First-principles data

In diffusing interstitially in hafnium nitride (Fm-3m) was studied in RPBE on r2SCAN geometries (remark: not checked against measurements), where its migration barrier (in all three dimensions) equals 3.06 eV, its solution energy at the highest saddle (against bulk In) equals 15.57 eV, its energy of the true interstitial above the lowest form, where it takes a host atom's site equals 2.70 eV and its migration barrier as a true interstitial, never resting on a host atom's site equals 0.37 eV. Within DFT-PBEsol, interstitial N hopping along the Σ3 (112)[1-10] symmetric tilt grain boundary in RuAl with the CsCl structure (remark: not checked against measurements) is found to have a migration barrier (along [1-10]) of 1.92 eV, a migration barrier (along [11-1]) of 2.57 eV, a migration barrier in the easiest direction minus the bulk's of 0.12 eV and a migration barrier in the easiest direction minus the bulk's, plus the segregation energy of -0.93 eV. Within optB86b-vdW on r2SCAN geometries, W migration by the vacancy mechanism in Mo3Al (Pm-3n) (on Mo's site, paired with a vacancy of Mo) (remark: not checked against measurements; activation energies built on it missed their lab check) is found to have a migration barrier (along [100]) of 3.37 eV, a upper bound on the migration barrier (in all three dimensions) of 3.42 eV and a top of the highest hop in which the guest moves (above the lowest guest-vacancy pair) of 3.38 eV. Vacancy-mediated Al diffusion in iridium monosilicide (Pnma) (Si sublattice, paired with V_Si, lattice parameters b < a < c) was studied in DFT (r2SCAN) (remark: not checked against measurements; activation energies built on it missed their lab check), where its migration barrier (along [010]) equals 1.14 eV, its upper bound on the migration barrier (in all three dimensions) equals 1.62 eV and its top of the highest hop in which the guest moves (above the lowest guest-vacancy pair) equals 0.74 eV. Within DFT (r2SCAN), Cd migration by the interstitial mechanism in Ti2AlN (P63/mmc) (remark: not checked against measurements) is found to have a migration barrier (within the (001) plane) of 0.29 eV, a upper bound on the migration barrier (in all three dimensions) of 11.12 eV and a solution energy at the highest saddle (against bulk Cd) of 3.36 eV. diffusion of the pair of substitutional Cu and a vacancy on Al sites in bulk CsCl-type RhAl was studied in RPBE (remark: not checked against measurements), where its migration barrier equals 2.24 eV. Within RPBE on r2SCAN geometries, vacancy-mediated Be diffusion in titanium trialuminide (I4/mmm) (substituting for Al, as a complex with a vacant Al site) (remark: not checked against measurements; activation energies built on it missed their lab check) is found to have a migration barrier (within the (001) plane) of 1.09 eV, a upper bound on the migration barrier (in all three dimensions) of 1.28 eV and a top of the highest hop in which the guest moves (above the lowest guest-vacancy pair) of 1.09 eV. Within DFT-PBEsol, diffusion of the pair of substitutional Sb and a vacancy on Si sites along the coincidence interface of tetragonal MoSi2(110) with Si-terminated 3C-SiC(111) (surface cell ratio 4:9, misorientation 0.1°, ε1 = -2% and ε2 = -2.3% in SiC) (remark: the same calculation in r2SCAN missed its lab check; an idealized interface) is found to have a migration barrier (along [-111]) of 1.79 eV, a migration barrier (in the plane, perpendicular to [-111]) of 1.79 eV, a migration barrier in the easiest direction minus the bulk's of 0.82 eV and a migration barrier in the easiest direction minus the bulk's, plus the segregation energy of -0.21 eV.